1. hydrogen-terminated Si0.5Ge0.5 (100)-(2×1) with singly capped dimer atoms, modified by adding 2.4 × 10¹⁴ cm⁻² of HF, recoil ejection of GeH2 from the surface, kick along the outward normal to the group GeH2 as a whole, which has 1 Ge-Si and 1 Ge-Ge bonds to the surface and whose Ge lies 2.98 Å below the highest atom, 1.22 nm² cell at 0 K, one trajectory after a recoil of 5.64 eV: r2SCAN molecular dynamics magnetic moment summed over the atomic spheres of the GeH2 at 323.8 fs 0.00 μ_B